clean TiN(100), C atom (in C10H24N3W; bonded to N and 3 C; one of 2 alike) of the adsorbed product of the step W(NtBu)2(NMe2)2 → W(NtBu)2(NMe2)* + NMe2*, 0.86 nm⁻² coverage
functional: r2SCAN+rVV10
remark: the product may have lower forms
bond length d(C-N): 1.44 angstrom
bond length d(C-C): 1.53 angstrom
z coordinate relative to the highest non-hydrogen atom of the slab without adsorbate: 4.1 angstrom

SiO2 (amorphous, 4.1 surface OH per nm²), C atom (in a molecule with no bond to the surface; bonded to N and 3 C) of intact adsorbed tBuNH2, 0.69 nm⁻² coverage
functional: r2SCAN+rVV10
remark: one small patch, and a learned potential made the glass; the surface is metastable, as it has a lower form; at best metastable, as a reacted form is lower
bond length d(C-N): 1.49 angstrom
C-C bond length (min): 1.52 angstrom
maximum C–C bond length: 1.53 angstrom
z coordinate relative to the highest non-hydrogen atom of the slab without adsorbate: 0.2 angstrom

clean Mo(110), C atom (bonded to N and 3 C) of intact adsorbed Ta(NtBu)(NEt2)3, 0.65 nm⁻² coverage
functional: r2SCAN+rVV10
bond length d(C-N): 1.49 angstrom
bond length d(C-C): 1.54 angstrom
z coordinate relative to the highest non-hydrogen atom of the slab without adsorbate: 3.2 angstrom